{"formula": "K₂NiC₂ (potassium nickel carbide)", "sg": "P-3m1, #164", "xc": "r2SCAN+rVV10", "mass density [g/cm3]": 2.45, "energy above the convex hull of competing phases [meV atom⁻¹]": 101, "cohesive energy E_c [eV/atom]": 4.35}
{"formula": "LiTcN2", "sg": "I-42d", "xc": "r²SCAN", "mass density [g/cm3]": 4.58, "energy above the convex hull of competing phases [meV atom⁻¹]": 250, "cohesive energy E_c [eV/atom]": 4.69, "DOS at the Fermi level [per eV per atom]": 0.28}
{"formula": "ThOs₂P₂ (thorium osmium phosphide)", "sg": "I4/mmm, #139", "xc": "r²SCAN", "mass density [g/cm3]": 12.89, "energy above the convex hull of competing phases [meV atom⁻¹]": 93, "cohesive energy E_c [eV/atom]": 6.60, "DOS at the Fermi level [per eV per atom]": 0.37}
{"formula": "SrGa2P2", "sg": "P63/mmc", "xc": "r²SCAN", "mass density [g/cm3]": 4.29, "energy above the convex hull of competing phases [meV atom⁻¹]": 12, "cohesive energy E_c [eV/atom]": 3.64}